DFT results

VCrO₃ (R-3) | r²SCAN+rVV10 | density 5.15 g/cm³ | energy above competing phases 1 meV/atom | cohesive energy 6.04 eV/atom